Calculated properties

Q: What does SevenNet-0 (machine-learned potential) give for Zr4C3S (Cmmm, orthorhombic)?
A: The VRH shear modulus G is 121.1 GPa, the polycrystalline Young's modulus (Hill) is 306.7 GPa, the highest zone-center phonon frequency of the computed cell is 563.2 cm⁻¹, the νH is 0.267, the polycrystalline longitudinal sound velocity is 7.766 km/s and the transverse acoustic velocity vT in polycrystalline form is 4.380 km/s.

Task: estimate the DFT-r2SCAN result for CsNaZn2P2 (P4mm).
Answer: cell volume per atom 24.4 A^3/atom

Q: What does LAK give for Cr2Co2SiGe (P-6m2, hexagonal) (3 + 3 superlattice)?
A: The electronic density of states near the Fermi level (within about 0.4 eV) is 0.522 states/eV per atom, the degree of spin polarisation around EF is 12.68 % and the maximum local spin moment is 2.776 μB.

Task: estimate the PBEsol+DMFT result for LaCoGeP (P4/nmm).
Answer: long-time d-shell moment in the paramagnet (maximum over sites) 0.226 μB, largest instantaneous d-electron local moment 1.426 μB and m*/m_band 1.289